Simulation summary

## InGaZnO4 in P2/m, #10, Zn(Ga)-V(O) complex, Ga and Zn ordered in rows, charge -1, on the O site with 2 Ga at 1.88 to 2.15 Å and 2 Zn at 1.97 Å, atom: Zn with 4 O at 2.04 to 2.21 Å, part of the defect
HSE06 ΔSCF on r2SCAN geometries results
remark: such values missed their lab check, which had only other elements
ΔBE(Zn 2p) vs. defect-free bulk: -0.52 eV